crystal & symmetry & system & method & longest S bond length in the first coordination shell [Å] & ε$_{⊥}$ (normal to the (001) plane) [%] \\
\hline
Ag2In2SeS3 & C2 & +1.5% biaxial strain in the (001) plane & HSE06 & 2.603 & -1.801 \\